Within PBEsol, rhombohedral FePt3 (R-3m) is found to have an incompressibility of 257 GPa.
Within r2SCAN, monoclinic BiNbO6Sr2 (C2/m) (keeping the Ba2BiNbO6 lattice) is found to have an incompressibility of 102 GPa.